Calculated properties

GaAlAs2 [Cm], (010) surface, 8.0 Å film / DFT (LDA) (remark: doubtful: it includes the strain energy of another functional's geometry) / surface formation energy 0.77 J m-2
Pt3Sc2Si2 [Pbam], (010) face, thickness t = 4.3 Å / DFT (PBEsol) / surface formation energy 1.96 J m-2
ZrCo2Si2 [I4/mmm], (100) face, thickness t = 5.6 Å / DFT (PBEsol) / surface formation energy 2.88 J m-2
AgKBr2 [P-3m1], (10-10) face, thickness t = 14.7 Å / SevenNet-l3i5 (machine-learned potential) / surface formation energy 0.07 J m-2
ordered CoGe0.5Si0.5 [P2_1], (100) face, thickness t = 13.6 Å / CHGNet 0.3.0 (machine-learned potential) / surface formation energy 0.74 J m-2
TiSi [Cmmm], (100) surface, 7.2 Å film / PET-OMAD-S (machine-learned potential) / surface formation energy 1.64 J m-2
rock-salt stannous selenide, (001) face, thickness t = 6.0 Å / DFT (PBE) (remark: doubtful: it includes the strain energy of another functional's geometry) / surface formation energy 0.16 J m-2
zircon-type lutetium(III) phosphate, (110) face, thickness t = 4.8 Å / PBE+D3 (remark: doubtful: it includes the strain energy of another functional's geometry) / surface formation energy 1.23 J m-2
MnCoPdNi [Pmm2], (110) surface, 8.5 Å film / WC (remark: doubtful: it includes the strain energy of another functional's geometry) / surface formation energy 1.93 J m-2
θ-Al2O3 [C2/m], (100) surface, 11.4 Å film / SevenNet-0 (machine-learned potential) / surface formation energy 0.59 J m-2 [measured: Al2O3 (phase not stated): mean surface energy = 0.905 J/m² (polycrystal)]
w-boron nitride, (11-20) face, thickness t = 6.4 Å / non-SCC DFTB+LJ (tight binding) / surface formation energy 1.50 J m-2
Ni2CoSi6 [Immm], (100) face, thickness t = 7.5 Å / SevenNet-0 (machine-learned potential) / surface formation energy 0.96 J m-2
Fe2CoNi [Pmmm], (110) surface, 6.2 Å film / DFT (PBEsol) (remark: doubtful: it includes the strain energy of another functional's geometry) / surface formation energy 2.73 J m-2
calcium subnitride [R-3m], (10-11) face, thickness t = 9.1 Å / r2SCAN+D3(BJ) (remark: doubtful: it includes the strain energy of another functional's geometry) / surface formation energy 0.84 J m-2
ordered ScIn0.5Ga0.5O3 [P-3m1], (10-10) face, thickness t = 11.7 Å / WC (remark: doubtful: it includes the strain energy of another functional's geometry) / surface formation energy 0.87 J m-2
LuScSbBi [R3m], (11-20) face, thickness t = 6.4 Å / WC / surface formation energy 1.24 J m-2